Calculated properties

formula  symmetry  functional  energy relative to the R3m structure [meV/atom]
indium(II) selenide  F4̄3m  RPA@r2SCAN  385.9